Computed values

hexagonal SnRhHo [#189] by r²SCAN => reflectance (450 nm) 47 %, reflectance (550 nm) 48 %, reflectance (633 nm) 45 %, reflectance (650 nm) 45 %
inverse Heusler RuFe2Si by r²SCAN => reflectance (450 nm) 49 %, reflectance (550 nm) 65 %, reflectance (633 nm) 62 %, reflectance (650 nm) 59 %
CsCl-type MnHg [Pm-3m] by r²SCAN => reflectance (450 nm) 54 %, reflectance (550 nm) 36 %, reflectance (633 nm) 49 %, reflectance (650 nm) 53 %
orthorhombic IrRh2MnO8 [#65] by r2SCAN+U => reflectance (450 nm) 30 %, reflectance (550 nm) 27 %, reflectance (633 nm) 30 %, reflectance (650 nm) 30 %
orthorhombic Ru6Sc5Sb [#71] by r²SCAN => reflectance (450 nm) 43 %, reflectance (550 nm) 44 %, reflectance (633 nm) 41 %, reflectance (650 nm) 40 %
orthorhombic Al5CuIrBa [#44] by r²SCAN => reflectance (450 nm) 52 %, reflectance (550 nm) 54 %, reflectance (633 nm) 61 %, reflectance (650 nm) 61 %
rhombohedral Al3Au4Zr [#166] by r²SCAN => reflectance (450 nm) 58 %, reflectance (550 nm) 60 %, reflectance (633 nm) 62 %, reflectance (650 nm) 62 %
trigonal Ga2Zn7 [#162] by r²SCAN => reflectance (450 nm) 80 %, reflectance (550 nm) 82 %, reflectance (633 nm) 90 %, reflectance (650 nm) 91 %
rhombohedral Zn2Au2Mg2Sc [#166] by r²SCAN => reflectance (450 nm) 47 %, reflectance (550 nm) 50 %, reflectance (633 nm) 58 %, reflectance (650 nm) 61 %
LaAu4Al8Ge [I4/mmm] by r²SCAN => reflectance (450 nm) 47 %, reflectance (550 nm) 45 %, reflectance (633 nm) 42 %, reflectance (650 nm) 42 %
tetragonal CrTl2Br4 [#139] by r2SCAN+U+rVV10 => reflectance (450 nm) 15 %, reflectance (550 nm) 14 %, reflectance (633 nm) 13 %, reflectance (650 nm) 12 %
Cr2MnAl [P4mm] by r²SCAN => reflectance (450 nm) 48 %, reflectance (550 nm) 47 %, reflectance (633 nm) 49 %, reflectance (650 nm) 49 %
tetragonal Ga4Au4Ba [#137] by r²SCAN => reflectance (450 nm) 63 %, reflectance (550 nm) 65 %, reflectance (633 nm) 65 %, reflectance (650 nm) 65 %
Hf5Al11 [P4mm] by r²SCAN => reflectance (450 nm) 56 %, reflectance (550 nm) 56 %, reflectance (633 nm) 57 %, reflectance (650 nm) 58 %
orthorhombic HfBa2As3 [#63] by r2SCAN+rVV10 => reflectance (450 nm) 34 %, reflectance (550 nm) 32 %, reflectance (633 nm) 32 %, reflectance (650 nm) 32 %
NiAl2Si [P-3m1] by r²SCAN => reflectance (450 nm) 51 %, reflectance (550 nm) 52 %, reflectance (633 nm) 56 %, reflectance (650 nm) 58 %
Sc3Cu3Ga8 [Immm] by r²SCAN => reflectance (450 nm) 57 %, reflectance (550 nm) 59 %, reflectance (633 nm) 58 %, reflectance (650 nm) 59 %
tetragonal Pt2NiTi [#139] by r²SCAN => reflectance (450 nm) 70 %, reflectance (550 nm) 61 %, reflectance (633 nm) 56 %, reflectance (650 nm) 56 %
monoclinic Sn2Au3Pd2 [#12] by r²SCAN => reflectance (450 nm) 52 %, reflectance (550 nm) 64 %, reflectance (633 nm) 65 %, reflectance (650 nm) 66 %
monoclinic AgMg2La8 [#12] by r²SCAN => reflectance (450 nm) 63 %, reflectance (550 nm) 69 %, reflectance (633 nm) 69 %, reflectance (650 nm) 69 %
LaPd2Au3 [Imm2] by r²SCAN => reflectance (450 nm) 54 %, reflectance (550 nm) 57 %, reflectance (633 nm) 58 %, reflectance (650 nm) 57 %
orthorhombic AlCu5Si [#63] by r²SCAN => reflectance (450 nm) 60 %, reflectance (550 nm) 59 %, reflectance (633 nm) 66 %, reflectance (650 nm) 66 %
tetragonal Zn4Cu3PdLa2 [#115] by r²SCAN => reflectance (450 nm) 54 %, reflectance (550 nm) 65 %, reflectance (633 nm) 72 %, reflectance (650 nm) 72 %
orthorhombic GaAuSc [#62] by r²SCAN => reflectance (450 nm) 43 %, reflectance (550 nm) 47 %, reflectance (633 nm) 49 %, reflectance (650 nm) 50 %
hexagonal NbTiB4 [#191] by r²SCAN => reflectance (450 nm) 48 %, reflectance (550 nm) 48 %, reflectance (633 nm) 58 %, reflectance (650 nm) 59 %
monoclinic SrSbF [#11] by r2SCAN+rVV10 => reflectance (450 nm) 46 %, reflectance (550 nm) 57 %, reflectance (633 nm) 60 %, reflectance (650 nm) 61 %
BaAg4In [F-43m] by r²SCAN => reflectance (450 nm) 61 %, reflectance (550 nm) 71 %, reflectance (633 nm) 66 %, reflectance (650 nm) 65 %
hexagonal Sn3Hf5N [#193] by r²SCAN => reflectance (450 nm) 47 %, reflectance (550 nm) 47 %, reflectance (633 nm) 48 %, reflectance (650 nm) 48 %
rhombohedral Ni9ZrLa2 [#166] by r²SCAN => reflectance (450 nm) 55 %, reflectance (550 nm) 59 %, reflectance (633 nm) 62 %, reflectance (650 nm) 61 %
tetragonal Au3La6N2 [#139] by r²SCAN => reflectance (450 nm) 32 %, reflectance (550 nm) 48 %, reflectance (633 nm) 53 %, reflectance (650 nm) 53 %
tetragonal PtCrTa6 [#139] by r²SCAN => reflectance (450 nm) 53 %, reflectance (550 nm) 58 %, reflectance (633 nm) 63 %, reflectance (650 nm) 64 %
tetragonal AlV3 [#123] by r²SCAN => reflectance (450 nm) 54 %, reflectance (550 nm) 55 %, reflectance (633 nm) 56 %, reflectance (650 nm) 57 %